Simulation summary

| Formula | Space group | System | Functional | Remark | Result |
|---|---|---|---|---|---|
| baddeleyite-type HfO<sub>2</sub> | - | substitutional Ir impurity at the Hf site (IrHf), spin magnetic moments of 3 and 2 μB in charge states +2 and +1, respectively, metastable in charge state +1 | HISS | the spin is unsure; the host also self-traps holes; such values missed their lab check | vertical emission energy for radiative capture of a hole by the defect in charge state +1 0.25 eV; optical ionization energy (vertical) for hole detrapping from charge +2 2.06 eV |
| diamond cubic Si | Fd-3m | C on Si's site next to Zn on Si's site, net spin 2 μB at charge 0 and 1 μB at charge -1 | HSE06 | the spin is unsure; such energies were too low in their lab check | photon energy of vertical emission on electron capture at charge 0, if radiative 0.63 eV; vertical defect-to-conduction-band transition energy, initial charge -1 0.93 eV; vertical emission energy for radiative capture of a hole by the defect in charge state -1 0.21 eV; optical ionization energy (vertical) for hole detrapping from charge 0 0.51 eV |
| beta-Si<sub>3</sub>N<sub>4</sub> | - | Si vacancy defect (VSi), total spin moment of 1 μB in the -1 charge state and 0 μB in the -2 charge state | r²SCAN | such energies were too low in their lab check | photon energy of vertical emission on electron capture at charge -1, if radiative 2.99 eV; optical ionization energy (vertical) for hole detrapping from charge -1 2.00 eV |
| β-Ga<sub>2</sub>O<sub>3</sub> | #12 | substitutional N impurity at the O site (NO), O sublattice position coordinated by 3 Ga atoms, mean separation 1.87 Å, total spin magnetization 1 μB (charge state 0), 0 μB (charge state -1), metastable state of the -1 defect | DD-r2SCAN | the host also self-traps holes; such values missed their lab check | vertical emission energy for radiative capture of a hole by the defect in charge state -1 2.70 eV; optical ionization energy (vertical) for hole detrapping from charge 0 5.01 eV |
| wurtzite GaN | - | substitutional Pd impurity at the Ga site (PdGa), total spin moment of 3 μB in the 0 charge state and 2 μB in the -1 charge state | HSE06 | such energies were too low in their lab check | photon energy of vertical emission on electron capture at charge 0, if radiative 0.70 eV; vertical defect-to-conduction-band transition energy, initial charge -1 1.66 eV; vertical emission energy for radiative capture of a hole by the defect in charge state -1 1.55 eV; optical ionization energy (vertical) for hole detrapping from charge 0 2.51 eV |
| sapphire (Al<sub>2</sub>O<sub>3</sub>) | - | substitutional Ir impurity at the Al site (IrAl), total spin moment of 1 μB in the +1 charge state and 0 μB in the 0 charge state | HISS | such values missed their lab check | photon energy of vertical emission on electron capture at charge +1, if radiative 5.50 eV; vertical defect-to-conduction-band transition energy, initial charge 0 7.61 eV; vertical emission energy for radiative capture of a hole by the defect in charge state 0 1.84 eV; optical ionization energy (vertical) for hole detrapping from charge +1 3.95 eV |
| α-quartz SiO2 | P3221 | B on Si's site next to a vacancy of O, net spin 1 μB at charge 0 and 0 μB at charge -1 | HISS | the pair isn't bound at some charges; such values missed their lab check | photon energy of vertical emission on electron capture at charge 0, if radiative 0.97 eV; vertical defect-to-conduction-band transition energy, initial charge -1 6.14 eV; vertical emission energy for radiative capture of a hole by the defect in charge state -1 2.83 eV; optical ionization energy (vertical) for hole detrapping from charge 0 8.01 eV |
| baddeleyite (ZrO<sub>2</sub>) | - | substitutional Re impurity at the Zr site (ReZr), total spin moment of 1 μB in the -2 charge state and 0 μB in the -3 charge state | HISS | one charge is never the lowest (negative U); the spin is unsure; the host also self-traps holes; such values missed their lab check | vertical emission energy for radiative capture of a hole by the defect in charge state -3 4.52 eV |